Within PET-OMAD-S (machine-learned potential), Al₃Au₂Y in P6/mmm is found to have a formation energy of -0.63 eV per atom.